First-principles data

When SnSb2Se2Te2 (space group R-3m) (+1.6% biaxial strain in the (0001) plane) is calculated with DFT-LDA, the volume is 27.7 Å³/atom.
When cubic MgIr2Al (space group Fm-3m, No. 225) is calculated with DFT (PBEsol), the volume is 13.8 Å³/atom.
When Cu4In3Sn (space group Pmm2) (-1.2% uniaxial strain along [001]) is calculated with r2SCAN meta-GGA, the volume is 17.6 Å³/atom.
We ran SevenNet-l3i5 (machine-learned potential) on Nb3W3C5 (space group Cm) (-1.6% biaxial strain in the (001) plane) and found that its volume is 11.6 Å³/atom.